Computed values

## NaLiGeTeO6 in R3
PBEsol+D3(BJ) results
remark: doubtful: it includes the strain energy of another functional's geometry
enthalpy of mixing ΔH$_{mix}$ from the R3 end members Na$_2$GeTeO$_6$ and Li$_2$GeTeO$_6$: 18.71 meV atom⁻¹